Simulation summary

| formula | space group | case | functional | remark | result |
|---|---|---|---|---|---|
| SiI₃OCH(CH₃)₂_ad → SiI₂OCH(CH₃)₂_ad + I_ad on TiSi₂(021) (C49 phase, Si termination, axes b > c > a) | - | - | r²SCAN+rVV10//rev-vdW-DF2 | the same calculation in rev-vdW-DF2 missed its lab check | activation barrier from the adsorbed reactant 0.08 eV; energy of the transition state relative to the gas-phase reactant -0.62 eV |
| Mo₃Si | Pm3̄n | off-center B on Mo's site | GGA-PBEsol | not checked against measurements | formation energy relative to that of B's most stable site (extreme Mo-rich limit, where a native defect costs no energy) 2.90 eV; formation energy relative to that of B's most stable site (extreme Si-rich limit, where a native defect costs no energy) 0.00 eV; formation energy relative to that of B's most stable site (chemical potentials midway between their two extremes) 1.04 eV |
| polar Pca2₁ ZrO₂ containing Gd on 6.25% of cation sites together with compensating O-site vacancies on 1.56% of O sites | - | (001) epitaxial film, -2% biaxial strain, alloy modeled by one Zr₃₀Gd₂O₆₃ SQS, polarization reversal of 32 formula units along the lowest path found without constraints | r²SCAN+rVV10 | 4f levels left out | volume per cation site (at the transition state) 33.45 Å³; theoretical band gap (at the transition state) 4.27 eV |
| reaction AlH(acac)* → AlH* + acac* on Al-terminated RuAl(100) | - | acac: acetylacetonate | optB88-vdW//rev-vdW-DF2 | the same calculation in rev-vdW-DF2 missed its lab check; an earlier saddle may be higher; the saddle is mainly another motion than the bond's breaking | activation barrier from the adsorbed reactant 1.66 eV |
| sandwich of non-crystalline Al₂O₃ between TaN(001) slabs (oxygen content raised by 4.8 atoms per nm²) | - | Al atom (bonded to 4 O at 1.75 to 1.79 Å; 5.0 Å into the amorphous Al2O3 from the electrode's outer plane) in a stack | r²SCAN | one small model of the interface; the stack has a lower, rebuilt form | Bader charge of Al (ground state) 2.58 e; gain of electrons on the atom with a core hole (in the bands within about 1 eV of the Fermi level) 0.00 |
| gas-phase reaction Sn(NHMe)4 → Sn(NHMe)3 + NHMe | - | - | PBE0-D3(BJ) | - | Sn-N distance to the leaving ligand in the reactant 2.019 Å; total Wiberg-Mayer bond order to the leaving ligand 0.80; relaxed force constant of the bond that breaks 264 N/m; Bader charge on the leaving ligand in the reactant -0.54 e; electronic dissociation energy to unrelaxed fragments 292 kJ/mol |
| dipolar dissociation (DD) channel e⁻ + SbFBr₂ → Br⁻ + [SbFBr]⁺ + e⁻ (gas phase) | - | - | CCSD(T)//ωB97X-D3(BJ) | not checked against measurements | thermochemical threshold energy at 0 K 7.88 eV |
| HfZrO₄ | Cmmm | interstitial Cr atom (Crᵢ) | r²SCAN with HSE06 band edges | a lower state may be missing | zero phonon line (hole capture at charge +2) 3.50 eV; relaxation energy (hole capture at charge +2) 0.98 eV; mean phonon energy (hole capture at charge +2) 62 meV; lower bound on the Huang Rhys factor (hole capture at charge +2) 15.7; classical barrier to nonradiative capture (hole capture at charge +2) 1.62 eV; emission width at 300 K (hole capture at charge +2) 0.64 eV |
| CH adsorbed on Ir(211) | - | - | rev-vdW-DF2 | - | shortest bond from adsorbate C to surface Ir 2.00 Å; C-H bond length within the adsorbate 1.10 Å |
| polar orthorhombic (Pca21) HfO2 with Ca on 6.25% of the cation sites and compensating vacancies on 3.12% of the O sites | - | stress-free, one quasi-random Hf30Ca2O62 cell, uniform polarization reversal through the tetragonal structure | r²SCAN+rVV10 | the tetragonal structure is distorted | volume per cation site (at the transition state) 33.57 Å³; theoretical band gap (at the transition state) 4.28 eV |
| surface-bound Ta(CO)₃ on silicon-terminated TaSi₂(101̄2) | - | - | rev-vdW-DF2 | - | shortest bond from adsorbate Ta to surface Si 2.62 Å; shortest bond from adsorbate Ta to surface Ta 3.17 Å; longest Ta-C bond length within the adsorbate 2.11 Å; longest C-O bond length within the adsorbate 1.16 Å |
| aqueous cleavage of the Si-O bond of Si(OH)F2-OH by OH⁻ | - | extra explicit waters: 3, etchant: 1 M, mechanism: associative | r²SCAN-D4/SMD//B3LYP-D4 | this method missed its lab check | Gibbs energy barrier at 25 °C (largest rise from the reactants or any minimum reached first) 62.1 kJ/mol; log10 of the Eyring rate per bond in s⁻¹ (25 °C, 1 mol/L of etchant) 1.9 |
| bare Mo(110) surface | - | reaction Mo(cht)(CO)3 → Mo(cht)(CO)2* + CO* (Mo(cht)(CO)3 = tricarbonyl(cycloheptatriene)molybdenum) at a full inhibitor layer of 3-hexyne (bound by hexyne → C6H9* + ½ H2; 3.3 per nm²), less one molecule per cell,, 10 Pa gas pressure, 1.54 nm² cell | transition-state theory on r²SCAN+rVV10 | not checked against measurements; a spectator ligand has slipped on or left its metal; from a constrained structure, not a true saddle; with estimated vibrations | log10 of the net rate per site in s⁻¹, ignoring competing reactions (150 °C) 4.2; log10 of the net rate per site in s⁻¹, ignoring competing reactions (250 °C) 4.1; log10 of the net rate per site in s⁻¹, ignoring competing reactions (350 °C) 4.1 |
| amorphous InGaZnO_x (In/Ga/Zn molar ratio 1/1/2) | - | O atom (bonded to 2 Ga and 2 Zn; 3.00 Å from the defect) at interstitial H (charge +1; as a hydroxyl; nearest metals In at 2.5 Å, Zn at 2.5 Å, Zn at 2.5 Å, Ga at 2.9 Å and In at 3.2 Å) | r²SCAN | not checked against measurements; a learned potential made the glass; without the cell's charged background, about 0.2 eV higher per unit of positive charge; with the core hole its sign may differ | initial-state O 1s binding-energy shift (relative to its element's mean in the defect-free film) 1.12 eV; initial-state O 1s binding-energy shift (relative to the same atom without the defect) 0.41 eV |
| SiOCH, modeled as methylated amorphous SiO₂ with 2.8 Si-CH₃ and 1.4 OH per nm² | - | reaction C8H18O3P* + H2 → OctPO3H2 + H* at a full inhibitor layer of octylphosphonic acid (bound by OctPO3H2 + OH* → PC8H18O3* + H2O; 0.7 per nm²), 10 Pa gas pressure, 1.45 nm² cell | transition-state theory on optB88-vdW//r²SCAN+rVV10 | r2SCAN+rVV10 missed its lab check on layers' densities and losses; crowded by its periodic images; one patch of a glass that a learned potential made; the slab may have a lower form | Arrhenius activation energy of the reaction from the adsorbed state (250 °C) 1.65 eV; log10 of the rate constant of the reaction from the adsorbed state in s⁻¹ (250 °C) -5.2; log10 of the reverse rate constant in s⁻¹ (250 °C) 8.0; log10 of the reaction probability per collision (250 °C) -16.9 |
| ScCu₂Si₂ | I4/mmm | - | r²SCAN + Boltzmann transport | this method missed its lab check | electron mean free path at 295 K, as ρλ over the phonon-limited resistivity (along a) 19.7 nm; electron mean free path at 295 K, as ρλ over the phonon-limited resistivity (along c) 17.7 nm; current-weighted electron mean free path at 295 K (along a) 20.9 nm; current-weighted electron mean free path at 295 K (along c) 17.9 nm |
| reaction Sc(CH3NC(CH3)NCH2)(Me-amd)* → Sc(Me-amd)* + CH3NC(CH3)NCH2* on Al/Sc-terminated Al3Sc(111) | - | Me-amd: N,N'-dimethylacetamidinate | rev-vdW-DF2 | this method missed its lab check | activation barrier from the adsorbed reactant 0.91 eV |
| gas-phase reaction AlH₂(SiH₃)⁻ → AlH₂⁻ + SiH₃ | - | - | ωB97M-V//ωB97X-D3(BJ) | not checked against measurements | dissociation energy at 0 K 2.63 eV |
| dimerized Si(100)-(2×1) with one terminal Si-H bond per dimer atom | - | etch step (*Si)2(*SiH)Si(CH3) + HCl(g) → (*Si)2SiCl(CH3) + *SiH2 (HCl breaking the Si-Si dimer bond), supercell cross-section 1.18 nm² | rev-vdW-DF2//r²SCAN+rVV10 | r2SCAN+rVV10 missed its lab check on barriers | activation barrier (from the adsorbed state) 1.12 eV; transition-state energy (relative to the separated reactants) 0.96 eV; reverse barrier 1.59 eV; overall barrier (largest rise from any state to a later one) 1.12 eV |
| gas-phase abstraction Ni(tmeda)Cl2 + CH3 → Ni(tmeda)Cl + CH3Cl | - | tmeda: tetramethylethylenediamine | ωB97X-D3(BJ) | spin-contaminated | activation entropy at 298 K and 1 bar (from separated reactants, doublet path) -148.4 J/(mol K); zero-point contribution to the activation enthalpy (from separated reactants, doublet path) 13.6 kJ/mol |
| Al₄Ca | I4/mmm | Ca vacancy (VCa) | r²SCAN + dilute-defect thermodynamics | this method missed its lab check on diffusion in compounds | effective (Arrhenius) formation energy at 300 °C (stoichiometric crystal) 0.64 eV; effective (Arrhenius) formation energy at 300 °C (0.2 at.% excess Al) -0.13 eV; effective (Arrhenius) formation energy at 300 °C (0.2 at.% excess Ca) 2.91 eV |
| amorphous InGaZnO_x (In/Ga/Zn molar ratio 5/1/6) | - | Zn atom (bonded to 5 O; to 4 O without the defect; 2.33 Å from the defect) at interstitial H (charge -1; as a hydroxyl; nearest metals Zn at 2.3 Å, Zn at 2.3 Å, Zn at 2.5 Å, In at 2.6 Å and Ga at 2.7 Å) | r²SCAN | not checked against measurements; a learned potential made the glass; it may ionize in a larger cell; metals trap two of the electrons, and in HSE06 such forms are almost never as stable as charge +1; includes a lasting rearrangement of the glass; without the cell's charged background, about 0.2 eV higher per unit of positive charge; with the core hole its sign may differ | initial-state Zn 1s binding-energy shift (relative to its element's mean in the defect-free film) -0.12 eV; initial-state Zn 1s binding-energy shift (relative to the same atom without the defect) -0.37 eV |
| amorphous Al2O3 with 7.2 OH per nm² | - | tricarbonyl(trimethylenemethane)ruthenium adsorbed on a full inhibitor layer of acetic acid (bound by AcOH + OH* → C2H3O2* + H2O; 5.4 per nm²), less one molecule per cell,, 1.11 nm² cell, gas at 10 Pa | transition-state theory on rev-vdW-DF2//r²SCAN+rVV10 | not checked against measurements; one patch of a glass that a learned potential made; the reference layer relaxed to a lower form; the slab has a lower form; with estimated vibrations | log10 of the equilibrium fractional coverage by the intact molecule, ignoring reactions (250 °C) -9.8 |
| Lu-doped wurtzite AlN with Lu on 16.7% of cation sites | - | (0001) film, +2% biaxial strain, one Al₄₀Lu₈N₄₈ SQS, single-domain | GGA-PBEsol | the same calculation in r2SCAN+rVV10 missed its lab check | piezoelectric constant d33,f of a clamped film (along its normal) 11.11 pm/V |